Calculated properties

formula & symmetry & case & functional & remark & result \\
\hline
lead(IV) sulfide & I4/mcm, tetragonal & (100) biaxial strain, ε$_∥$ = +1%, ε$_⊥$ = 0 & DFT (PBE) & doubtful: the gap is so narrow that the bands may be crossed or inverted & computed direct band gap 0.655 eV \\
BaCaF$_2$Cl$_2$ & P4mm, tetragonal & under uniaxial strain of -0.8% in the [001] direction & DFT-LDA & - & length of lattice vector a 4.051 Å; lattice constant c 6.832 Å; calculated density 4.241 g/cm^3; average nearest-neighbour interatomic distance 2.586 Å; shortest F–X distance (X in the first shell) 2.352 Å; maximum first-shell F–neighbour separation r$_{max}$ 2.992 Å \\